We ran PBEsol on HSE06 geometries on antisite In on the P sublattice (In<sub>P</sub>) in indium phosphide InP (charge 0, spin 1, about C3v symmetry, nucleus: P with 4 In at 2.53 to 2.56 Å, 4.34 Å from the atom with the most spin, mean of 3 alike) (remark: the isotropic part lacks core polarization; in a test radical the isotropic part was over 25% off the all-electron value) and found that its isotropic hfcc a(³¹P) is 11.6 MHz and its ³¹P anisotropic hyperfine coupling constant b (A∥ = a + 2b) is 5.53 MHz. We ran r²SCAN on HSE06 geometries on a complex of a Ga vacancy and N on the P site (V<sub>Ga</sub>–N<sub>P</sub>) in gallium phosphide GaP (charge -1, spin 1, about C3v symmetry, nucleus: P with 4 Ga at 2.36 to 2.39 Å, 3.93 Å from the atom with the most spin, mean of 6 alike) (remark: the isotropic part lacks core polarization) and found that its isotropic hfcc a(³¹P) is 19.2 MHz and its ³¹P anisotropic hyperfine coupling constant b (A∥ = a + 2b) is 8.14 MHz.